DFT results

Formula	Space group	System	Theory	Remark	Result
Mg_Ga centre near the interface of Al2O3-capped GaN(0001)	-	interface 1 (Al2O3 on Ga-polar GaN(0001)), 3.5 Å into the GaN	r2SCAN	one site in one model; shallow levels aren't counted	charge state stable throughout the band gap of GaN -1 e
amorphous indium-gallium oxide (1:2 In:Ga)	-	Ga atom (neighbours O at 1.81, 1.84, 1.86 and 1.90 Å; nearest metal Ga at 2.70 Å; 3.43 Å from the defect) at an O vacancy (charge +2; the missing O was bonded to 1 In and 2 Ga; nearest metals Ga at 2.1 Å, In at 2.1 Å, Ga at 2.2 Å, Ga at 2.6 Å and Ga at 3.4 Å)	HSE06 ΔSCF on r2SCAN geometries	not checked against measurements; a learned potential made the glass; without the cell's charged background, about 0.2 eV higher per unit of positive charge	Ga 2p chemical shift in binding energy, referenced to the average of all Ga sites in the defect-free film 0.43 eV
gas-phase dissociative ionization e⁻ + ScCl2(NHtBu) → ScCl(NHtBu)⁺ + Cl + 2 e⁻	-	-	ωB97M-V//ωB97X-D3(BJ)	not checked against measurements	thermodynamic threshold (T = 0 K) 11.12 eV
pristine iridium (111) substrate	-	O atom (bonded to C and Ir; one of 3 alike) of intact adsorbed Ir(acac)3, adsorbate coverage of 0.63 per nm²	r2SCAN on r2SCAN+rVV10 geometries	-	initial-state Bader charge of O (no core hole) -1.10 e; highest minus lowest initial-state O 1s core-level shift (CLS) among like atoms 0.34 eV
single-silanol-terminated (101) surface of α-cristobalite SiO2 with a hydroxyl density of 4.9 nm⁻²	-	etch step (*O)SiF(CH3)2 + HCl(g) → *OH + SiClF(CH3)2(g) (HCl breaking the last Si-O back bond), 1.63 nm² supercell	rev-vdW-DF2//r2SCAN+rVV10	r2SCAN+rVV10 missed its lab check on barriers	activation barrier relative to the adsorbed reactants 1.14 eV; ΔE‡ measured from the separated reactants 0.77 eV; transition-state energy relative to the adsorbed products 0.83 eV
reaction Si2H6* → 2 SiH3* on Ni-terminated δ-Ni2Si(100) (axes b < a < c) precovered with 5.7 Cl per nm²	-	1.05 nm² surface supercell	optB88-vdW//rev-vdW-DF2	the same calculation in rev-vdW-DF2 missed its lab check on clean surfaces' barriers; the layer rearranges into a higher form than its reference, and a lower one may exist; it may split as it lands; a lower path, on which other bonds change too, may exist	intrinsic activation energy of the surface step, from the adsorbed reactant 1.18 eV
aqueous cleavage of the Si-H bond of Si(OH)-H on an edge of a ten-atom cage cut from silicon and capped with H, as on a (100) face (a cluster model of silicon) by OH⁻ with N(CH3)4⁺	-	with 3 extra water molecules treated explicitly, 1 mol L⁻¹ preassembled etchant, via an associative pathway	r2SCAN-D4/SMD//B3LYP-D4	this method missed its lab check	Gibbs free energy of association of the separated reactants into the reactant complex at 25 °C -25.5 kJ mol⁻¹; Gibbs free energy of the first transition state (Si-O bond formation) relative to the separated reactants at 25 °C 25.0 kJ mol⁻¹; ΔG of the adduct intermediate with respect to the separate reactants at 25 °C -0.3 kJ mol⁻¹; G(TS2) − G(separated reactants) for the Si–H bond-breaking and H-transfer step at 25 °C 32.1 kJ mol⁻¹; ΔGPC relative to isolated reactants (T = 25 °C) -100.2 kJ mol⁻¹
BN	F-43m	C on B's site next to interstitial H, charge -1, spin 1/2, about Cs symmetry, nucleus: C with 1 H at 1.03 Å and 2 N at 1.44 Å, part of the defect and with the most spin	HSE06	this charge is never the stable one	principal ¹³C hyperfine coupling constant of smallest magnitude 516 MHz; principal ¹³C hyperfine coupling constant of intermediate magnitude 526 MHz; A(¹³C) principal value (largest in magnitude) 652 MHz; core contribution to A_iso(¹³C) -39.8 MHz
the reaction cyclo[CH2CH2CHCHCH]* → CpH* + H* on Al-terminated Ni2Al3(10-11)	-	-	rev-vdW-DF2	-	breaking C-H bond distance at the TS 1.77 Å; absolute value of the transition-state imaginary frequency, frozen slab 564 cm⁻¹; Q_ads^TS (Bader, net) -2.04 e; ZPE(TS) − ZPE(reactant state) -0.15 eV
initially bare α-MoO3(010), after adsorbing 3.1 HBr per nm²	-	1.29 nm² cell	rev-vdW-DF2//r2SCAN+rVV10	a rebuilt layer, which a real surface needn't reach; the slab may be too thin	E_vac(modified) − E_vac(unmodified), each relative to the potential deep in the slab -0.42 eV
Mg+Mo co-substituted ZrO2 with the tetragonal P42/nmc structure (cation-site fractions: 6.25% Mg, 6.25% Mo)	-	zero stress, one Zr28Mg2Mo2O64 special quasirandom structure (SQS)	HSE06	not checked against measurements; the tetragonal cell is distorted, and is tetragonal only on average	computed bandgap (counting any defect levels) 3.88 eV
VAl3	No. 139	D0₂₂, ideal tension in [110], relaxed transverse and shear stresses	PBEsol	the same calculation in r2SCAN missed its lab check	ideal tensile strength σ_ideal at the first Cauchy stress maximum 24.1 GPa